Computed values

| crystal | case | theory | remark | ⁶⁹Ga isotropic hyperfine coupling constant [MHz] | gallium-69 principal hyperfine value of least magnitude [MHz] | intermediate-magnitude principal component of the gallium-69 hyperfine interaction [MHz] | ⁶⁹Ga hyperfine coupling A_zz (largest-magnitude principal value) [MHz] |
|---|---|---|---|---|---|---|---|
| amorphous InGaZnO4 of low density (5.24 g/cm³) | Ga atom (neighbours O at 1.82, 1.84 and 1.86 Å; nearest metal Zn at 3.13 Å; 1.84 Å from the defect) with the most spin in its sphere at an O vacancy (charge +1; the missing O was bonded to 1 Ga and 2 Zn; nearest metals Ga at 1.8 Å, Zn at 2.0 Å, Zn at 2.2 Å, Zn at 3.0 Å and Ga at 3.6 Å) | HSE06 on r2SCAN geometries | not checked against measurements; a learned potential made the glass; this method's Ga and In couplings were 30 to 70% too small in two measured radicals; the isotropic part lacks core polarization; this form is never the stable one in HSE06 | 1361 | 1302 | 1305 | 1477 |
| Ga2O3 with an amorphous structure | Ga atom (neighbours O at 1.86, 1.92, 1.95, 1.96 and 2.07 Å; nearest metal Ga at 2.87 Å; 4.39 Å from the defect) at interstitial H (charge 0; as a hydroxyl; nearest metals Ga at 2.1 Å, Ga at 2.4 Å, Ga at 2.6 Å, Ga at 2.9 Å and Ga at 3.4 Å) | r²SCAN | not checked against measurements; a learned potential made the glass; this method's Ga and In couplings were 30 to 70% too small in two measured radicals; the isotropic part lacks core polarization; this form is never the stable one in HSE06 | 30.9 | 29.2 | 30.3 | 33.3 |